Computed values

(11-2) γ-elemental sulfur surface
functional: r2SCAN+rVV10
VBM depth below vacuum: 6.19 eV

(001) PbS5 surface (#11)
functional: r2SCAN+rVV10
VBM depth below vacuum: 5.35 eV

(100) cubic germanium(II) telluride surface
functional: r2SCAN+rVV10
VBM depth below vacuum: 4.40 eV

(2-1-12) NaNiIO6 surface (#149), spin polarisation off
functional: r2SCAN+U
VBM depth below vacuum: 5.86 eV

(10-14) CsDyS2 surface (#166)
functional: r2SCAN+rVV10
remark: 4f levels left out
VBM depth below vacuum: 4.50 eV

(010) CsPrZnSeS2 surface (#63)
functional: r2SCAN+rVV10
remark: 4f levels left out
VBM depth below vacuum: 3.26 eV

(102) BeAl2SiN4 surface (#121)
functional: r2SCAN
VBM depth below vacuum: 5.33 eV

Cu2BeGeS4 (I-42m), (001) surface
functional: r2SCAN
VBM depth below vacuum: 4.70 eV

(011) Cs2(NO3)Br surface (#62)
functional: r2SCAN+rVV10
VBM depth below vacuum: 5.73 eV

(001) Zn2NiO4 surface (#91), spin polarisation off
functional: r2SCAN+U
VBM depth below vacuum: 5.79 eV

(11-1) Ba3Sr2Ge2N6 surface (#15)
functional: r2SCAN
VBM depth below vacuum: 2.25 eV

(101) antimony telluride iodide surface (#62)
functional: r2SCAN+D4
VBM depth below vacuum: 5.68 eV

(100) RaPo surface (#225)
functional: r2SCAN+rVV10
VBM depth below vacuum: 4.33 eV

Sb2O(SO4)2 (P41212), (001) surface
functional: r2SCAN
VBM depth below vacuum: 7.23 eV

(110) InHfTaO6 surface (#102)
functional: r2SCAN
VBM depth below vacuum: 7.17 eV

(111) Ba2Ge surface (#225)
functional: r2SCAN
VBM depth below vacuum: 1.96 eV

(001) SrTiN2 surface (#129)
functional: r2SCAN
VBM depth below vacuum: 2.64 eV

(100) Ba2ZnAs2 surface (#72)
functional: r2SCAN
VBM depth below vacuum: 2.73 eV

SrCd2As2 (P-3m1), (01-11) surface
functional: r2SCAN+rVV10
VBM depth below vacuum: 3.97 eV

orpiment (diarsenic trisulfide), (010) facet
functional: r2SCAN+rVV10
VBM depth below vacuum: 6.02 eV

(10-10) Ca2Mo3O8 surface (#186)
functional: r2SCAN
VBM depth below vacuum: 4.17 eV

(010) Cs2BrCl5 surface (#11)
functional: r2SCAN+rVV10
VBM depth below vacuum: 6.45 eV

(102) HgZn2BeSe4 surface (#121)
functional: r2SCAN+rVV10
VBM depth below vacuum: 5.96 eV

(010) YSbO4 surface (#15)
functional: r2SCAN
VBM depth below vacuum: 7.84 eV